Calculated properties

surface step CHC* → CH* + C* over Al/Cu-terminated θ-CuAl2(101) by r2SCAN+rVV10//rev-vdW-DF2 (remark: not checked against measurements; the surface itself rearranges) -> reaction energy relative to isolated adsorbed species, without coadsorbate interactions 0.51 eV
the reaction SiHCH2CHCH2* → CH2CHCH2* + SiH* on Ni/Si-terminated NiSi(010) (axes b < a < c) by r2SCAN+rVV10//rev-vdW-DF2 (remark: not checked against measurements) -> reaction energy relative to isolated adsorbed species, without coadsorbate interactions -0.06 eV